DFT results

Formula; Space group; System; Functional; Remark; Result
Ge₃Si₄C₇; R3m; -; MACE-MPA-0 (machine-learned potential); -; lowest ω_opt(Γ) (< 0 if imaginary) 82.38 cm⁻¹
ScZrRuCo; P4mm; -1.2% biaxial strain in the (100) plane; r2SCAN meta-GGA; doubtful; average Fermi velocity 3.543 10⁵ m/s
Zn2N; Pnnm; on the lattice of Co2N; PET-OMat-S (machine-learned potential); -; lowest ω_opt(Γ) (< 0 if imaginary) -134.5 cm⁻¹
NbAg3Au; Cm; -; vdW-DF2; -; theoretical Eg 0.0 eV
CaCu2O4; Pmna; -; PET-OMAD-S (machine-learned potential); -; "Voigt–Reuss–Hill shear modulus 33.53 GPa; aggregate Young's modulus Y (VRH) 88.45 GPa; Voigt-Reuss-Hill Poisson ratio ν_VRH 0.319; longitudinal sound velocity vl (polycrystalline) 5.285 km/s; aggregate shear-wave velocity VS 2.724 km/s; Debye temperature from elastic constants 395.2 K"
indium(I) selenide (In₂Se); C2/m; on the lattice of In2Te; DFT (PBEsol); -; N(E) within ~0.2 eV of EF 0.218 states/eV per atom
Ag₈SF₆; R3̄; +1% biaxial strain in the (10-10) plane; r2SCANh+SOC; -; theoretical Eg 1.0 eV
SrHSI; P6₃mc; -; r2SCAN meta-GGA; -; volume 30 Å³/atom